Calculated properties

Q: What does DFT-HSE06 give for YPd [Cmcm] (+1.2% uniaxial strain along [010]) (remark: without LO-TO splitting)?
A: The highest zone-center phonon frequency is 163 cm-1.

Q: What does DFT (LDA) give for Al2RuCu [Fm-3m] (remark: without LO-TO splitting)?
A: The highest zone-center phonon frequency is 331 cm-1.

Task: estimate the SevenNet-l3i5 (machine-learned potential) result for Mn6N [P-31m] (+0.8% biaxial strain in the (0001) plane) (remark: without LO-TO splitting).
Answer: highest zone-center phonon frequency 742 cm-1

Task: estimate the DFT-r2SCAN result for KSeO4 [P-1] (remark: without LO-TO splitting).
Answer: highest zone-center phonon frequency 963 cm-1